{"formula": "MnTcO₄Cl", "sg": "C2/m, No. 12", "xc": "r²SCAN+U", "splitting between the top valence band and the next same-spin band [eV]": 0.03}